DFT results

r2SCAN run on Sc8CO3N3 in R-3m finished: elastic constant (C11) = 338 GPa, elastic constant (C12) = 91.5 GPa, elastic constant (C13) = 82.5 GPa, elastic constant (C33) = 353 GPa, elastic constant (C44) = 114 GPa, elastic constant (C14) = 14.0 GPa
r2SCAN run on Cu2Pd8Ti in C2/m, #12 finished: elastic constant (C46) = 5.2 GPa
r2SCAN+rVV10 run on P2Te in C2/m, #12 finished: elastic constant (C44) = 16.2 GPa, elastic constant (C55) = 11.2 GPa, elastic constant (C66) = 4.1 GPa, elastic constant (C15) = -0.3 GPa, elastic constant (C25) = -3.7 GPa, elastic constant (C35) = -1.4 GPa
r2SCAN+rVV10 run on TaAg2F8 in C2/m, #12 finished: elastic constant (C46) = 1.6 GPa